Calculated properties

Formula, Case, Functional, Remark, Result
bare Co(0001), "tricarbonyl(1,3-cyclohexadiene)ruthenium adsorbed, 0.84 nm² cell", r²SCAN+rVV10, -, change in the cell's dipole moment on adsorption (positive if its positive end points outward) 0.51 e Å; ΔΦ_ads -1.09 eV; ΔZPE for adsorption -0.06 eV; harmonic adsorption entropy at 250 °C and 1 bar -239 J/(mol K)
"TiN(111), with a full layer of NH in the places of the next N", "tricarbonyl(trimethylenemethane)ruthenium adsorbed, 0.93 nm² cell", r²SCAN+rVV10, -, change in the cell's dipole moment on adsorption (positive if its positive end points outward) -0.20 e Å; ΔΦ_ads 0.38 eV; ΔZPE for adsorption 0.01 eV; harmonic adsorption entropy at 250 °C and 1 bar -172 J/(mol K)
bare Ru(0001), "H2O adsorbed on a full inhibitor layer of trimethylamine (bound by NMe3 → C3H8N* + ½ H2; 3.2 per nm²), 1.57 nm² cell", r²SCAN+rVV10, includes a rearrangement of the surface, change in the cell's dipole moment on adsorption (positive if its positive end points outward) -0.23 e Å; ΔΦ_ads 0.27 eV; ΔZPE for adsorption 0.05 eV; harmonic adsorption entropy at 250 °C and 1 bar -121 J/(mol K)
"HfO2 (amorphous, 6.7 surface F per nm²)", "tetrakis(dimethylamido)hafnium adsorbed, slab cell with a surface area of 1.19 nm²", r²SCAN+rVV10, one patch of a glass that a learned potential made; the slab has a lower form, change in the cell's dipole moment on adsorption (positive if its positive end points outward) 0.87 e Å; ΔZPE for adsorption 0.19 eV; harmonic adsorption entropy at 250 °C and 1 bar -293 J/(mol K)
pristine W(110), "(tert-butyl)(dimethylamino)dimethylsilane adsorbed, slab cell with a surface area of 1.13 nm²", r²SCAN+rVV10, -, change in the cell's dipole moment on adsorption (positive if its positive end points outward) 0.98 e Å; ΔΦ_ads -1.56 eV; ΔZPE for adsorption 0.00 eV; harmonic adsorption entropy at 250 °C and 1 bar -229 J/(mol K)
Ru(0001) surface covered by disordered RuO2 with 3.8 OH/nm² (Ru native-oxide model), "(cyclopentadienyl)trimethoxohafnium adsorbed, slab cell with a surface area of 1.57 nm²", r²SCAN+rVV10, includes a change of the surface's moments; includes a rearrangement of the surface; one patch of a glass that a learned potential made, change in the cell's dipole moment on adsorption (positive if its positive end points outward) 0.60 e Å; ΔΦ_ads -0.68 eV; ΔZPE for adsorption 0.11 eV; harmonic adsorption entropy at 250 °C and 1 bar -292 J/(mol K)
amorphous WO3 with 4.1 OH per nm² (a model of tungsten's native oxide), "H2 adsorbed on a full inhibitor layer of butylphosphonic acid (bound by BuPO3H2 + OH* → PC4H10O3* + H2O; 1.4 per nm²), 1.46 nm² cell", r²SCAN+rVV10, one patch of a glass that a learned potential made, change in the cell's dipole moment on adsorption (positive if its positive end points outward) 0.00 e Å; ΔZPE for adsorption 0.07 eV; harmonic adsorption entropy at 250 °C and 1 bar -83 J/(mol K)
"bare cubic TaN(100), distorted", "(cyclopentadienyl)tris(dimethylamido)hafnium adsorbed, slab cell with a surface area of 1.54 nm²", r²SCAN+rVV10, a structure isn't fully relaxed; includes a rearrangement of the surface; the ideal slab's distortion is peculiar to this cell, change in the cell's dipole moment on adsorption (positive if its positive end points outward) 0.31 e Å; ΔΦ_ads -0.45 eV; ΔZPE for adsorption 0.14 eV; harmonic adsorption entropy at 250 °C and 1 bar -301 J/(mol K)
"GaN(0001), with OH on three in four of the top Ga atoms and H2O on the rest", "HfCl4 adsorbed, 1.05 nm² cell", r²SCAN+rVV10, includes a surface proton's move; the polar slab has an unscreened field; the slab has a lower form, change in the cell's dipole moment on adsorption (positive if its positive end points outward) -1.12 e Å; ΔZPE for adsorption 0.07 eV; harmonic adsorption entropy at 250 °C and 1 bar -210 J/(mol K)
pristine Cu(111), "triisobutylaluminium adsorbed, slab cell with a surface area of 1.48 nm²", r²SCAN+rVV10, -, change in the cell's dipole moment on adsorption (positive if its positive end points outward) 0.37 e Å; ΔΦ_ads -0.45 eV; ΔZPE for adsorption -0.13 eV; harmonic adsorption entropy at 250 °C and 1 bar -202 J/(mol K)
"amorphous Si3N4 with 4.3 NH2 and 4.3 NH per nm², carrying the product of RuCpEt(CO)2 → RuC9H10O2* (with new covalent bonds)", "H2 adsorbed, slab cell with a surface area of 1.16 nm²", r²SCAN+rVV10, one patch of a glass that a learned potential made; the reference surface relaxed to a lower form; the slab has a lower form, change in the cell's dipole moment on adsorption (positive if its positive end points outward) -0.03 e Å; ΔZPE for adsorption 0.05 eV; harmonic adsorption entropy at 250 °C and 1 bar -77 J/(mol K)
bare (001) face of TiSi2 in the C54 structure (Strukturbericht notation), "methoxo(methyl)bis(methylcyclopentadienyl)hafnium adsorbed, slab cell with a surface area of 1.57 nm²", r²SCAN+rVV10, "a lower, reacted state exists; the slab has a lower form", change in the cell's dipole moment on adsorption (positive if its positive end points outward) 0.80 e Å; ΔΦ_ads -0.93 eV; ΔZPE for adsorption 0.06 eV; harmonic adsorption entropy at 250 °C and 1 bar -262 J/(mol K)
a-Al2O3 (7.2 OH/nm²), "H2 adsorbed on a full inhibitor layer of 2,2,6,6-tetramethyl-3,5-heptanedione (enol) (bound by Hthd + OH* → C11H19O2* + H2O; 1.8 per nm²), slab cell with a surface area of 1.11 nm²", r²SCAN+rVV10, one patch of a glass that a learned potential made; the slab has a lower form, change in the cell's dipole moment on adsorption (positive if its positive end points outward) -0.02 e Å; ΔZPE for adsorption 0.08 eV; harmonic adsorption entropy at 250 °C and 1 bar -88 J/(mol K)
(2×1) oxygen-covered Mo(110) surface (½ ML in threefold sites), "MoO2Cl2 adsorbed, slab cell with a surface area of 1.12 nm²", r²SCAN+rVV10, a bond of the adsorbed molecule is much longer than in the gas, change in the cell's dipole moment on adsorption (positive if its positive end points outward) -0.30 e Å; ΔΦ_ads 0.49 eV; ΔZPE for adsorption 0.01 eV; harmonic adsorption entropy at 250 °C and 1 bar -196 J/(mol K)
a-InGaZnO4 (6.9 OH/nm²), "(1-ethyl-1,4-cyclohexadiene)(ethylbenzene)ruthenium adsorbed, slab cell with a surface area of 1.16 nm²", r²SCAN+rVV10, crowded by its periodic images; one patch of a glass that a learned potential made; the slab has a lower form, change in the cell's dipole moment on adsorption (positive if its positive end points outward) 0.24 e Å; ΔZPE for adsorption 0.04 eV; harmonic adsorption entropy at 250 °C and 1 bar -202 J/(mol K)
"O-MoO2Br*-bearing amorphous TiO2 surface with 4.1 OH per nm², made by O-H* + MoO2Br2 → O-MoO2Br* + HBr", "H2 adsorbed, slab cell with a surface area of 1.46 nm²", r²SCAN+rVV10, one patch of a glass that a learned potential made; the precursor's own reaction is doubtful, change in the cell's dipole moment on adsorption (positive if its positive end points outward) 0.00 e Å; ΔZPE for adsorption 0.05 eV; harmonic adsorption entropy at 250 °C and 1 bar -67 J/(mol K)